Computed values

With HSE06 ΔSCF on r2SCAN+rVV10 geometries, we obtain for an F atom (bonded to Ta; F-Ta 1.84 Å) of intact adsorbed TaF5 on a-SiO2 (4.1 OH/nm²) (0.69 nm⁻² coverage) (remark: not checked against measurements; one small patch, and a learned potential made the glass; the surface is metastable, as it has a lower form) a F 1s core-level shift vs. the mean of the 5 F atoms bonded to Ta in gas-phase TaF5 of -1.03 eV. Calculations on the CCHC adsorbate on Ir(100) with optB88-vdW//rev-vdW-DF2 (remark: the same calculation in rev-vdW-DF2 missed its lab check) yield an E_form using CH4 gas and H2 gas as references of 3.87 eV. With r2SCAN+rVV10, we obtain for the etch step Cl2(g) → Cl (near the surface, with no covalent bond to it) + Cl (on a further Ge), with the surface's Ge-Ge parted (the first reaction of Cl2 near the Ge-Ge back bond of (*Ge)3GeF) on Ge(111):F with one F per top Ge (surface unit cell of 1.25 nm²) (remark: its electronic state is in doubt) a Cl-Cl interatomic distance at the saddle point, a bond the reaction breaks of 2.38 Å and a lower bound for the TS imaginary mode (magnitude) of 238 cm^-1. With BEEF-vdW on rev-vdW-DF2 geometries, we obtain for an ordered monolayer of the sulfonic acid C18H38O3S (R-SO3H → RSO3* + H*, R = octadecyl, H* on a surface anion) on pristine (0001) surface of hexagonal La2O3 (remark: this kind of calculation missed its lab check; at one density or more, includes a rearrangement of the surface) an optimal packing density among 2.99, 3.74 and 4.99 (lowest energy per molecule) of 3.74 molecules/nm². Calculations on the reaction Si2H6(g) → SiH3* + SiH3* (dissociative adsorption; SiH3 goes to the N atom and SiH3 to the Al atom) at two bonded surface atoms (bare Al and bare N) on clean AlN(10-10) (1.23 nm² cell) with r2SCAN+rVV10 (remark: other bonds change too) yield a zero-point correction to the activation barrier (from the start of the path) of -0.03 eV, a zero-point vibrational energy (ZPVE) correction to the transition state energy with respect to the isolated reactants of 0.02 eV and a ΔZPE of reaction from the separated reactants to the product of 0.07 eV. Calculations on a Ge dangling bond (backed by three Ge) near the interface of GeO2 on Ge(111) (1.0 Å into the Ge from interface 1, total charge 0, reaction: Ge• + H2 → Ge-H + H) with HISS (remark: one path at one site in one model; the released atom ends up bonded, not free; may include a change elsewhere in the stack; the reactants have a lower arrangement; not checked against measurements) yield an energy change from the isolated neutral dangling bond and gaseous H2 to the initial state of 0.41 eV. Calculations on an In vacancy close to the interface between Al2O3 and the In-terminated InP(001) surface (d = 3.5 Å from interface 1 on the InP side, upper InP (001) face with cation termination contacting Al2O3, 4×P coordination) with DFT-HSE06 (remark: one site in one model; one charge is only metastable; includes a wider rearrangement of the stack; this method missed its lab check) yield a trap energy ET − EV for the -1/-2 transition, with respect to the InP valence band of 1.80 eV, a (-1/-2) charge transition level below the CBM of InP of -0.48 eV, a thermodynamic charge-state transition energy (-1/-2) measured from the valence band top of amorphous Al2O3 of 3.55 eV and a separation between the amorphous Al2O3 conduction-band edge and the -1/-2 trap level, EC − Et of 1.89 eV. With harmonic transition-state theory on RPBE//rev-vdW-DF2, we obtain for the reaction HCOOH* → HCOO* + H* on Mo(110) precovered with 1.7 C6H6 per nm² (1.75 nm² cell) (remark: any barrier to entering the layer is left out) a log10(reaction probability per collision from the gas) at 300 °C, site blocking by the layer ignored of -3.4. Calculations on Al(CH3CH(CH2)CH3)2I adsorbed on Al/Cu-terminated θ-CuAl2(101) with rev-vdW-DF2 (remark: some starts fell apart, so it may be short-lived) yield a ZPE change on adsorption of 0 eV, a net charge of the adsorbed species by Bader analysis of -0.15 e, an adsorbate-induced work function change, one adsorbate per 1.88 nm² of -0.13 eV and a highest-frequency harmonic mode of the adsorbate of 2998 cm^-1. Calculations on adsorbed ZnCl2 on Ru(0001) with preadsorbed Zn at 15.7 atoms/nm² (1.02 nm² surface supercell) with rev-vdW-DF2 (remark: this method missed its lab check on clean surfaces) yield a binding energy to the surface (negative if bound) of -0.92 eV. With r2SCAN+rVV10, we obtain for the band of the bend of OH bonded to two Hf (the 3rd highest in wavenumber of 4 such; 4 modes per cell) at the reacting site after the step O-H* + HfCl4 → O-HfCl3* + HCl on hydroxylated monoclinic HfO2(001) (bridging OH density 7.6 nm⁻²) (1.1 nm² supercell) (remark: such values missed their lab check in r2SCAN+rVV10; the product may have lower forms) an intensity-weighted average harmonic wavenumber of 753 cm^-1 and a harmonic wavenumber after deuteration (H → D) of 582 cm^-1. Calculations on the point defect Zr_{Cd} in cadmium telluride (CdTe) with DD-RSH-CAM yield a zero-phonon line energy E_ZPL for capture of an electron by the defect with charge +2 of 1.01 eV, a Franck–Condon relaxation energy on electron trapping by the +2 charge state of 0.22 eV, an average phonon energy for electron capture in charge state +2 of 17 meV, a Huang–Rhys factor (lower bound) for electron capture in the +2 charge state of 12.7, a classical electron capture barrier for charge state +2 of 0.73 eV and an emission peak energy for radiative electron capture in charge state +2 of 0.80 eV. With r2SCAN on HSE06 geometries, we obtain for the Sb_{Ge}–V_{Ge} pair in tetragonal germanium dioxide (charge state -2, total spin 1/2, approximate point group C1) a total germanium spin population of -0.02 electrons, a total oxygen spin population of 1.02 electrons and a total antimony spin population of 0.00 electrons. With rev-vdW-DF2//r2SCAN+rVV10, we obtain for the reaction Br* + H* → HBr (ligand's removal by adsorbed hydrogen; following HBr → Br* + H*) on clean (111) surface of Al (surface cell area 1.10 nm²) (remark: not checked against measurements) an E_act, greatest rise from an energy minimum to a first-order saddle point of 1.10 eV, a reverse barrier height with respect to the products in their adsorbed state of 0.09 eV and a max(Ej − Ei) over all states i and later states j of the reaction path, including the desorbed state of 1.24 eV. Calculations on Ta replacing Si at a full screw dislocation in cubic silicon (Si) (#227) (Burgers vector 1/2⟨110⟩, line along ⟨110⟩, core structure: glide set, reconstructed with a double period, one defect per 15.4 Å of line) with dielectric-dependent r2SCAN hybrid on r2SCAN geometries (remark: the same calculation in r2SCAN missed its lab check) yield a defect–dislocation interaction energy at defect charge q = 0, with attraction counted as positive of 1.55 eV. Calculations on the As_{C}–V_{C} pair in cubic carbon (C) (#227) (net spin moment: 2 μB for charge +1, 1 μB for charge 0) with DD-r2SCAN yield a trap level Et − Ev (+1/0) of 0.70 eV and a trap depth Ec − Et (+1/0) of 4.88 eV.